Calculated properties

Within HSE06, a neutral indium antisite on the silver site in InAg<sub>2</sub>Au<sub>3</sub> (space group Pmmn, no. 59) (24-atom cell, chemical potentials of the pure elements) (remark: doubtful: it includes the strain energy of another functional's geometry) is found to have an E<sub>form</sub> of 0.14 eV.
Within vdW-DF, a neutral cobalt vacancy in CoTaSi (space group Pnma, no. 62) (24-atom cell, chemical potentials of the pure elements) (remark: doubtful: it includes the strain energy of another functional's geometry) is found to have an E<sub>form</sub> of 1.75 eV.